- Hf$_{2}$W$_{2}$AlC$_{3}$ (#164), ε$_{biax}$ = -3% in the (0001) plane: DFT (PBE) V/N 12.8 Å³/atom